Computed values

formula; symmetry; system; functional; result
Hf2TaNbN4; Pmm2; -; SevenNet-0 (machine-learned potential); heat of formation -1.43 eV atom⁻¹
Si2CGe; R3m; -; RPBE+D3; heat of formation 0.37 eV atom⁻¹
awaruite (Ni3Fe); -; -; EAM (force field); relative energy E_rel (reference: R-3m structure) -104.2 meV/atom
PdNi3Ge2Si2; Pm; -; r²SCAN; density of electronic states g(E) within roughly 0.2 eV on either side of the Fermi level 0.298 states/eV per atom
AuCu2I3; P3m1; -1.2% uniaxial strain along [11-20]; GGA-PBEsol; "harmonic average of the effective mass of holes over crystal directions 0.313 m_0; strain energy Es 0.440 meV/atom; σ (uniaxial, tension positive) -0.391 GPa"
MgZn6O7; C2/m; +1.2% uniaxial strain along [010]; GGA-PBEsol; "a 13.06 Å; cell parameter along the b axis 3.055 Å; c 7.365 Å; calculated density 6.432 g/cc; mean NN distance 2.115 Å; shortest Zn–neighbor distance in the first coordination shell 2.114 Å"
InGaSb2; P3m1; -3% uniaxial strain along [0001]; PET-OMAD-S+D3(BJ) (machine-learned potential); volume per atom 30.0 Å³ per atom
Ni4GeSi3; Pm; -; SevenNet-l3i5 (machine-learned potential); "Voigt–Reuss–Hill shear modulus 50.57 GPa; VRH Young's modulus 138.3 GPa"
Ga3AlP4; R3m; -; PET-OMat-S (machine-learned potential); volume per atom 20.9 Å³ per atom
GeSb2Te4; I-4m2; -; rev-vdW-DF2; relative energy E_rel (reference: R3m structure) 108.6 meV/atom
TiSiC2; R3m; -; MACE-MPA-0 (machine-learned potential); bulk elastic modulus 158 GPa
Ga4SeS3; P3m1; -; PBE+D3(BJ); theoretical electronic band gap 1.39 eV